DFT results

crystal & space group & system & functional & remark & result \\
\hline
PbGeI$_4$ & C2/m, No. 12 & - & rVV10 & - & hole mass (harmonic mean over directions) 0.887 m_e \\
wolframite-type NiMoO4 & P2/c & Li substituting for Ni, 25% Li & B1WC & not the ground state & calculated gap between filled and empty levels 0.000 eV; net spin moment of the cell 5 μB; largest spin moment on one atom 1.496 μB \\
Au$_3$GaAl$_2$ & P2$_1$/m, No. 11 & - & r2SCAN & - & density of states within about 0.4 eV of the Fermi level 0.256 states/eV per atom \\
Na$_2$PdO$_3$ & C2/m, No. 12 & neutral Li interstitial defect (Li$_\text{i}$), pure-element reservoirs, 36-atom supercell & r2SCAN+D3(BJ)-ATM & - & defect formation energy -0.49 eV \\
(100) NiAuSn$_3$ surface & P2$_1$/c, No. 14 & film 13.1 angstroms in thickness & HSE06 & doubtful & density of states within about 0.2 eV of the Fermi level 0.350 states/eV per atom \\
(100) YPt$_2$Si surface & Pnma, No. 62 & film 7.3 angstroms in thickness & r2SCAN & - & work function 4.87 eV \\
MgSc$_2$Au$_4$In & - & (11$\bar{2}$0) surface slab, ~12 Å thick ({110} of the parent cubic lattice), outermost In replaced by Al & HSEsol & - & density of states within about 0.2 eV of the Fermi level 0.402 states/eV per atom \\
Mg2Zn3Se4Te & R3m & neutral Mg vacancy (next to 1 Se and 3 Te), 40-atom cell & vdW-DF-cx & doubtful & calculated widest gap near the Fermi level 0.821 eV \\
Sm2O2S & P-3m1 & - & TM & - & net moment 2.00 μB per atom \\
Ga7Al3 & C2/m & (110) surface, 11.5 Å film & HSE06 & - & calculated band gap 0.00 eV \\
ScIn2Hf4N7 & C2/m & - & r2SCAN+SOC & - & density of states within about 0.4 eV of the Fermi level 0.161 states/eV per atom \\
(0001) CaPd$_3$Au$_2$ surface & R$\bar{3}$m, No. 166 & film 7.0 angstroms in thickness & AM05 & - & density of states within about 0.2 eV of the Fermi level 0.458 states/eV per atom \\
TaSn$_2$S$_4$Se$_2$ & P$\bar{3}$m1, No. 164 & neutral Ta-site vacancy (V$_\text{Ta}$), supercell size: 36 atoms & rVV10 & - & density of states within about 0.4 eV of the Fermi level 0.320 states/eV per atom \\
rocksalt InSe & Fm$\bar{3}$m, No. 225 & Na dopant on an In site (Na$_\text{In}$), substitution level 1/16 & r2SCAN & - & density of states within about 0.4 eV of the Fermi level 0.394 states/eV per atom \\
WReTe$_4$ & P$\bar{1}$, No. 2 & freestanding sheet, 1-layer & PET-OMat-S (machine-learned potential) & doubtful: it includes the strain energy of another functional's geometry & energy of formation -0.08 eV per atom \\
(101) MoNi$_4$ surface & I4/m, No. 87 & film 6.0 angstroms in thickness & PBEsol & - & work function 4.88 eV \\